Computed values

* RbPtO6Cl [P312, trigonal]: DFT-PBEsol (remark: doubtful) hole mass (harmonic mean over directions) 5.759 m_e
* LaNi2Ge2 [I4/mmm]: r²SCAN+rVV10+SOC volume 17 Å³/atom
* CaMg2CdO4 [Cmmm, orthorhombic], +3% biaxial strain in the (001) plane: DD-RSH-CAM computed smallest direct gap 5.577 eV
* Ba2ZnCuP2 [P-6m2, hexagonal]: DFT-PBEsol volume 23 Å³/atom
* Ba2ZnIn [P4/mmm, tetragonal]: DFT-HSE06 volume 38 Å³/atom
* Ca2NiN2 [I4/mmm, tetragonal]: DFT-r2SCAN formation energy -0.9 eV/atom
* HfZrMoRh [P4mm, tetragonal], at 6 GPa: r²SCAN+SOC volume 17 Å³/atom
* Zr3Ir6FeCo2 [C2/m, monoclinic]: optB88-vdW (remark: not the ground state; doubtful: it includes the strain energy of another functional's geometry) formation energy -0.6 eV/atom
* InGeSb [P2_13, cubic]: DFT-PBEsol volume 26 Å³/atom
* BaCuYSe3 [P2_1/m, monoclinic]: HSEsol computed smallest direct gap 1.373 eV
* Ag2ZrF6 [P-31m, trigonal]: DFT-PBEsol lowest optical phonon at the zone centre (negative if imaginary) 36.23 cm⁻¹, mean electronic relative permittivity 2.891, long-wavelength refractive index (mean over directions) 1.700, birefringence (extraordinary less ordinary index) 0.003
* TaNb2Au6 [R-3m, rhombohedral], at 2 GPa: DFT-r2SCAN computed band gap 0.0 eV
* MgCu2SnSe4 [I-4], +3% shear strain between [110] and [001]: DFT-r2SCAN lowest optical phonon at the zone centre (negative if imaginary) 58.97 cm⁻¹
* CuSnSb [P3m1, trigonal]: SevenNet-l3i5 (machine-learned potential) (remark: doubtful: it relaxed to a cell whose proportions differ from the given one's by over 8%; without LO-TO splitting) highest zone-center phonon frequency 153 cm-1
* Hf2SnSSe5 [Cm, monoclinic], +2% uniaxial strain along [010]: PET-OMat-S+D3(BJ) (machine-learned potential) volume 25 Å³/atom
* HfZr2MoN4 [Pmmm, orthorhombic]: BEEF-vdW volume 12 Å³/atom
* Mg6Cu2AuBi3 [Immm, orthorhombic]: PET-MAD-S 1.6 (machine-learned potential) volume 22 Å³/atom
* YSc5WO12 [P1, triclinic], +2% biaxial strain in the (001) plane, other dimensions held: DD-r²SCANH computed band gap 5.4 eV
* SiS2 [Pna2_1, orthorhombic]: rev-vdW-DF2 formation energy -0.7 eV/atom; vs measured: SiS2 (Ibam): formation enthalpy = -250.6 kJ/mol (298 K)
* Ag2Ga2STe3 [C2, monoclinic]: DFT-HSE06 computed band gap 1.4 eV
* SrS3 [Aea2, orthorhombic]: PBEsol+D3(BJ) volume 23 Å³/atom
* Mo4C [I4_1/amd, tetragonal]: DFT-r2SCAN formation energy 0.3 eV/atom
* ZnHgSe2 [P3m1]: PBE0 computed band gap 1.2 eV
* MoAs2 [P-6m2, hexagonal]: MACE-MPA-0 (machine-learned potential) (remark: doubtful: it relaxed to a cell whose proportions differ from the given one's by over 8%) lowest optical phonon at the zone centre (negative if imaginary) 140.6 cm⁻¹